amorphous InGaZnO4 (cooled at 270 K/ps), Zn atom (bonded to 3 O and 1 H; to 4 O without the defect; 1.71 Å from the defect) at an O vacancy holding one H (charge +1; as H on metal; the missing O was bonded to 2 In and 2 Zn; nearest metals Zn at 1.8 Å, Zn at 1.8 Å, In at 2.6 Å, In at 2.7 Å and Ga at 2.8 Å) by r2SCAN meta-GGA (remark: not checked against measurements; a learned potential made the glass; without the cell's charged background, about 0.2 eV higher per unit of positive charge; with the core hole its sign may differ) -> ΔE_B(Zn 1s, initial state) with respect to the pristine-film Zn average 0.63 eV, Zn 1s BE shift (initial state only, same atom, defective minus pristine) 0.68 eV